Computed values

With RPBE on r²SCAN geometries, we obtain for zirconium on a hafnium site at a coherent twin boundary on (111) passing through the cation plane in HfN (hafnium nitride) [Fm-3m] (remark: not checked against measurements; the reference site may not be converged) a segregation energy at the site closest to the fault plane (negative = bound) of -0.022 eV.